When BaRhIrAs2 (I-4m2) is calculated with anisotropic Eliashberg theory in PBEsol, the critical temperature within the anisotropic Migdal–Eliashberg formalism is 1.3 K. When KNO (P2_1/m) is calculated with r2SCAN meta-GGA, the mass per unit volume is 2.30 g/cm^3, the formation energy with respect to competing phases is 15 meV/atom and the energy of cohesion is 3.68 eV/atom. We ran r2SCAN meta-GGA on CaPt2Ga7 (I4/mmm) and found that its average volume per atom is 18 Å³/atom. We ran r2SCAN+rVV10, from the Fermi surface on NaAu5Cd4 (P4/mmm) and found that its mean free-carrier plasma frequency ωpl is 7.42 eV.